Simulation summary

cesium sodium iron chloride double perovskite(110) surface in Fm-3m, 10.9 Å thick layer by hybrid DFT (HSE06) → magnetic moment 0.50 μB per atom
MoPt3 in I4/mmm, (100) surface, 3.9 Å film by hybrid DFT (HSE06) (remark: doubtful: it includes the strain energy of another functional's geometry) → surface energy 2.32 J/m²
PbSnS2 in P21/c, sheet, 1 layer by HISS → electron affinity 2.60 eV
Ga5PSb4 in I-4, Sn substituting for Ga (next to 4 Sb), 1 in 20 by DFT (r2SCAN) (remark: doubtful) → substitution energy 1.08 eV
O8PVY2 in I-4m2, F(O) defect (next to 1 P), 1 out of 24 by DFT (r2SCAN) → lattice constant a 7.039 Å, lattice constant c 6.200 Å, mean distance from the doped site to its nearest neighbour 1.623 Å, change in volume per atom 1.022 %
NbTa2W5 in Pmm2 by SOGGA → density of states within about 0.4 eV of the Fermi level 0.796 states/eV per atom
Au2F8Sn, ultrathin sheet by DFT (PBEsol) → ionization energy 8.78 eV
Co3Cu2(10-11) surface in R-3m, 4.3 Å thick layer by DFT (r2SCAN) → work function 4.46 eV